DFT results

crystal, system, functional, remark, result
cluster of 2 bismuth atoms on hydroxylated monoclinic HfO₂(1̄11) with terminal and bridging OH densities of 2.3 and 2.3 per nm², lowest heaped or upright form, r²SCAN+rVV10, -, "shortest Bi-Bi bond length in the cluster 2.64 angstrom; d_min to surface O 2.81 angstrom; Σq_Bader over the cluster atoms 0.06 e; ms of the cluster (Hirshfeld, net) 0.0 Bohr magnetons; adhesion energy from a single-point free-cluster reference at the supported geometry (positive if bound) 0.58 eV"
Bi5 cluster adsorbed on clean ZrN(100), lowest heaped or upright form, r²SCAN+rVV10, the program warned about an electronic state, "shortest Bi-Bi bond length in the cluster 3.12 angstrom; d_min to surface N 2.88 angstrom; Σq_Bader over the cluster atoms -1.58 e; ms of the cluster (Hirshfeld, net) 0.0 Bohr magnetons; adhesion energy from a single-point free-cluster reference at the supported geometry (positive if bound) 6.87 eV"
Bi4 cluster adsorbed on clean GaN(101̄0), lowest heaped or upright form, r²SCAN+rVV10, -, "shortest Bi-Bi bond length in the cluster 2.94 angstrom; d_min to surface N 2.23 angstrom; Σq_Bader over the cluster atoms 0.77 e; ms of the cluster (Hirshfeld, net) 0.0 Bohr magnetons; adhesion energy from a single-point free-cluster reference at the supported geometry (positive if bound) 5.29 eV"